Calculated properties

According to r²SCAN, YPt5Al2 (space group I4/mmm) has a ⟨V_Bader⟩(Y) of 12.6 Å^3, a ⟨V_Bader⟩(Pt) of 21.0 Å^3 and a ⟨V_Bader⟩(Al) of 4.4 Å^3. At the r²SCAN+U level, Fe1 Ge2 Mg1 O6 (space group C2/c) shows an electric field gradient (EFG) Vzz at germanium nuclei of -10.9 ×10²¹ V/m², an asymmetry parameter η of the Ge EFG tensor of 0.46, an abs(CQ) for Ge of 51.8 MHz and a highest pure quadrupole resonance frequency of germanium of 8.49 MHz. At the r²SCAN level, As1 Pd4 Sn3 Sr2 (space group P-4m2) shows a ħω_p (intraband, unscreened) of 4.38 eV, a lowest unscreened intraband plasma energy over electric-field directions of 2.59 eV, a lowest plasmon excitation energy of 11.56 eV, a plasmonic FOM (−Re ε/Im ε) at 633 nm of 1.0, a solar absorptance at zero transmittance of 34 % and a daylight transmission at 10 nm thickness of 48 %. At the r²SCAN level, Ag1 Al1 Ga2 Y1 (space group I-4m2) shows a Ga 4p electron count per atom (filled states) of 2.5, a normalized first moment of the occupied Ga 4p projected density of states about EF of -3.28 eV, an Al 3p electron count per atom (filled states) of 2.2 and a normalized first moment of the occupied Al 3p projected density of states about EF of -3.95 eV. At the r²SCAN+U level, Cu1 Eu1 Fe1 O5 Ra1 (space group P4mm) shows an electron DOS effective mass of 14 mₑ, an effective conduction band density of states (300 K) of 1.4e+21 cm^-3, an energy difference from the first conduction band to the next with the same spin of 0.11 eV, a hole effective mass mh* of 0.60 mₑ, a hole density-of-states effective mass of 1.7 mₑ and an effective valence band density of states (300 K) of 5.5e+19 cm^-3. According to r²SCAN, Au2 Dy2 In1 (space group P4/mbm) (remark: 4f levels left out) has a calculated VBM–CBM gap of 0.00 eV. According to r²SCAN, kappa-phase Hf₉Mo₄Ni has a K0 of 149 GPa. At the r²SCAN+rVV10 level, As1 Te2 Y3 (space group C2/m) shows a volume-normalised absorption cross-section of a small spherical particle in water over 400–700 nm of 12 μm²/μm³ and a volume-normalised absorption cross-section of a small spherical particle in water over 700–1350 nm of 19 μm²/μm³. At the r²SCAN level, Ag1 Pd12 Y3 (space group P4/mmm) shows a real permittivity ε′ at 633 nm of 7.5 and an imaginary relative permittivity (2nk) at 633 nm of 15. According to r²SCAN, Pd1 Rh6 Ti5 (space group Immm) has a mean ε2 over 800–2500 nm (interband only, no Drude term) of 38. According to r²SCAN+U, Ag6 Cl12 Np1 (space group R-3) has an abs(m_spin) on Np (SOC) of 2.74 μB and a total ms (with SOC) of 2.76 μB per formula unit. At the r²SCAN level, Ba1 F6 Se1 (space group R-3m) shows a formation energy from the elements of -2.58 eV atom⁻¹. At the HSE level, F8 Ga2 In1 Tl1 (space group P-3m1) shows a calculated VBM–CBM gap of 4.31 eV. At the r²SCAN+rVV10 level, Ba2 Cu2 Pa1 Se5 (space group C2/m) shows a nearest-neighbour Cu–Se distance of 2.43 Å, a nearest-neighbour Pa–Se distance of 2.84 Å and a nearest-neighbour Ba–Se distance of 3.18 Å. According to r²SCAN+rVV10, CeAm2Po3 (space group Immm) has a free-carrier plasma frequency of 1.71 eV, a square root of the mean-square Fermi velocity of 2.35 ×10⁵ m/s, a bulk resistivity × electron mean free path of 51.1 ×10⁻¹⁶ Ω m², a minimum plasma frequency of 1.05 eV, a ħω_p (max) of 2.15 eV and a resistivity–mean free path product along the best axis of 36.5 ×10⁻¹⁶ Ω m². According to r²SCAN, Ag1 La1 Mg1 (space group P-6m2) has an imaginary part of the interband dielectric function at 0.5 eV of 94, an imaginary part of the interband dielectric function at 0.75 eV of 70, an imaginary part of the interband dielectric function at 1 eV of 53, an imaginary part of the interband dielectric function at 1.25 eV of 35, an imaginary part of the interband dielectric function at 1.5 eV of 33 and an imaginary part of the interband dielectric function at 2 eV of 11. At the r²SCAN level, InNbO4 (space group Cmmm) shows a bulk/shear modulus ratio of 2.33, a compressional wave velocity of 7.07 km s⁻¹, a sound velocity vT (shear mode) of 3.69 km s⁻¹, a Debye-averaged speed of sound of 4.13 km s⁻¹, a characteristic Debye temperature Θ of 532 K and a minimum lattice thermal conductivity of 1.5 W/(m·K). According to r²SCAN, La2 Pt1 Sn4 (space group Amm2) has a formation energy from the elements of -0.84 eV atom⁻¹. According to r²SCAN, CsCl-type PuRu (space group Pm-3m) has an elastic stiffness constant C11 of 145 GPa, an elastic stiffness constant C12 of 116 GPa and an elastic stiffness constant C44 of 27.8 GPa. According to r²SCAN+rVV10, C4H8BNaO4 (space group C2/c) has an O 2p electron count per atom (filled states) of 4.7 and a VBM-referenced center of mass of the occupied O 2p partial DOS of -3.48 eV. At the r²SCAN level, Ba2 Li7 (space group R-3m) shows a ħω_p (intraband, unscreened) of 2.35 eV, a lowest unscreened intraband plasma energy over electric-field directions of 2.22 eV, a lowest plasmon excitation energy of 6.55 eV, a plasmonic FOM (−Re ε/Im ε) at 633 nm of 2.5, a solar absorptance at zero transmittance of 21 % and a daylight transmission at 10 nm thickness of 64 %. At the r²SCAN shifted to the HSE06 gap level, Ca3Ga3TaSi2O14 (space group P321) shows an optical absorption edge at 1 μm⁻¹ (direct transitions only) of 5.99 eV, a calculated optical absorption onset relative to Eg of 0.10 eV, an optical absorption edge at 10 μm⁻¹ (direct transitions only) of 6.11 eV, an optical absorption coefficient for vertical transitions at a wavelength of 589 nm of 0.00 per μm and a photovoltaic efficiency limit of a 0.5 μm film from direct optical transitions of 0.0 %. At the HSE level, La3 O14 Sb1 Si2 Zn3 (space group P321) shows a calculated minimum direct band gap of 5.26 eV, a calculated Eg^SOC of 5.22 eV and a calculated Eg^dir (with SOC) of 5.26 eV. According to HSE, CsDyMnCl6 (space group P312) (remark: 4f levels left out) has a calculated minimum direct band gap of 5.55 eV.